Simulation summary

* TiReTe4 (P-3m1): rev-vdW-DF2 density of states within about 0.4 eV of the Fermi level 0.701 states/eV per atom
* Mo2 Re1 S3 Se3 (Cm, No. 8): SOGGA calculated band gap 0.0 eV
* scheelite gadolinium niobate, +2.4% biaxial strain parallel to (001): DFT-PBEsol largest spin moment on one atom 6.786 μB, energy relative to the unstrained cell 12.66 meV/atom, mean in-plane stress, positive in tension 6.733 GPa
* Al1 Sc12 Sn3 (P4/mmm, No. 123): MACE-MPA-0 (machine-learned potential) (remark: without LO-TO splitting) top optical phonon 225 cm⁻¹